First-principles data

Compound & Case & Functional & Remark & Gibbs energy change at 25 °C on going from the structure at the foot of the ωB97M-V barrier to the one at its top [kJ mol⁻¹] \\
\hline
acidic Zr–N hydrolysis of Zr(OH)₃-NH₂ (oxidized Zr nitride surface cluster) with H₃O⁺(aq) & with 3 extra water molecules treated explicitly, 1 mol L⁻¹ etchant, via hydrolysis & B3LYP-D4/C-PCM & this method missed its lab check; the metal has fewer neighbors than in many solids, so may react far more easily than its film; the metal may hold too few waters; ωB97M-V's barriers on metals are below measured ones & 60.7 \\
Si–Sn oxidation reaction between HO₂⁻ and the SiH₃–SnH₃ molecular cluster model of SiGeSn in aqueous solution & microsolvated by 3 additional H2O, c(etchant) = 1 mol/L, oxidation in multiple steps & B3LYP-D4/C-PCM & this method missed its lab check & 22.8 \\